Computed values

1. B$_3$W$_2$ (Cmcm), in the unit cell of Cr$_2$B$_3$: MACE-MPA-0 (machine-learned potential) bulk modulus 723 GPa
2. AlC$_2$SiTi$_4$ (P$\bar{6}$m2): LDA formation energy from the elements -0.84 eV/atom
3. CdHg$_3$Te$_8$Zn$_4$ (P3m1): PBEsol V/N 31.1 Å³/atom
4. Mg$_2$Pb$_3$Se$_5$ (R$\bar{3}$m), +1% (11$\bar{2}$0) biaxial strain: PBEsol strain energy 1.476 meV per atom, average of the two in-plane principal stresses (tension taken as positive) 0.966 GPa
5. HfMgNi$_4$ (F$\bar{4}$3m), -2.4% (001) biaxial strain: HSE06 electronic density of states near the Fermi level (within about 0.2 eV) 0.390 states/eV per atom
6. CuF$_6$InRb (P312): SevenNet-l3i5 (machine-learned potential) V/N 18.3 Å³/atom
7. Ag$_2$BiScSe$_4$ (Amm2): r2SCAN formation energy from the elements -0.68 eV/atom
8. Al$_4$B$_3$GaN$_8$ (P3m1): rev-vdW-DF2 orientationally averaged effective hole mass (harmonic average) 0.540 m_0
9. Xe (Im$\bar{3}$m): PBEsol+D3(BJ)-ATM calculated electronic band gap 6.08 eV; vs observed: Xe (fcc, Fm-3m): band gap = 9.3 eV
10. Mg2TiO4 (Imma): rigid-ion Morse (force field) V/N 11.0 Å³/atom
11. SrLa2Ni3Ag3 (P-62m): PET-OMat-S (machine-learned potential) bulk modulus 60 GPa
12. La$_3$LiMg$_3$Pt$_2$ (P$\bar{6}$2m): r2SCAN electronic density of states near the Fermi level (within about 0.2 eV) 0.699 states/eV per atom
13. Bi$_2$Cs$_2$Lu$_2$S (I4/mmm): PET-OMat-S (machine-learned potential) bulk modulus 24 GPa
14. PtTiNb2S8 (P3m1), at 1.5 GPa: rev-vdW-DF2 electronic density of states near the Fermi level (within about 0.4 eV) 0.385 states/eV per atom
15. H$_2$La$_2$STe (P$\bar{3}$m1): LDA formation energy from the elements -1.57 eV/atom
16. CuNb$_{16}$Pt (Cmmm), +0.8% (010) biaxial strain: PET-OMat-S (machine-learned potential) strain energy 1.025 meV per atom, average of the two in-plane principal stresses (tension taken as positive) 1.141 GPa
17. urea phase IV (CH$_4$N$_2$O): vdW-DF-cx orientationally averaged effective hole mass (harmonic average) 2.946 m_0
18. AlInO$_7$Zn$_4$ (P6$_3$/mmc): LDA electron effective mass m* 0.24 m_0
19. HgPb$_3$S$_5$Zn (R3m): mBEEF (remark: doubtful: it includes the strain energy of another functional's geometry) formation energy from the elements -0.41 eV/atom
20. Hg$_6$S$_2$SeTe$_3$ (P3m1): r2SCAN (remark: doubtful) formation energy from the elements -0.16 eV/atom
21. Al$_3$U (Pm$\bar{3}$m): r2SCAN bulk modulus 91 GPa
22. Al$_5$AsP$_2$Sb$_2$ (Cc): PBEsol (remark: doubtful: it relaxed to a cell whose proportions differ from the given one's by over 8%) V/N 24.1 Å³/atom
23. MgPbSnTe$_3$ (C2/m), C2 site ordering, fraction of unlike pairs = 57%: MACE-MPA-0 (machine-learned potential) V/N 31.6 Å³/atom
24. Ta3ZrW2C3 (P3m1): HSE06 formation energy from the elements -0.52 eV/atom